Simulation summary

Within r²SCAN, an O vacancy with added 2 H near the interface of orthorhombic Hf0.5Zr0.5O2(100) on amorphous SiO2 (1.9 Å into the amorphous SiO2 from interface 1) (remark: one site in one model; a metastable level in HSE06; the passivant doesn't stay bonded at the defect; the same calculation in HSE06 missed its lab check) is found to have an ε(+1/0) above the valence band of orthorhombic-phase Hf0.5Zr0.5O2 of 0.92 eV and an ε(-1/-2) above the valence band of orthorhombic-phase Hf0.5Zr0.5O2 of 3.21 eV.

V_O + H near the interface of o-Hf0.5Zr0.5O2(100) on amorphous Al2O3 (d_int = 0.0 Å (in a-Al2O3, from interface #1)) was studied in HISS (remark: one site in one model; a metastable level in HSE06; the passivant doesn't stay bonded at the defect; its depth differs with its charge; the same calculation in HSE06 missed its lab check), where its ε(+3/+2) above the valence band of orthorhombic-phase Hf0.5Zr0.5O2 equals 5.28 eV and its ε(+2/+1) above the valence band of orthorhombic-phase Hf0.5Zr0.5O2 equals 2.47 eV.